Simulation summary

[PBE+D3(BJ)] HfSSe (P21/m): volume = 23.0 A^3/atom
[WC] cubic Ba2TaSnO6 (Fm-3m, no. 225): volume = 14.9 A^3/atom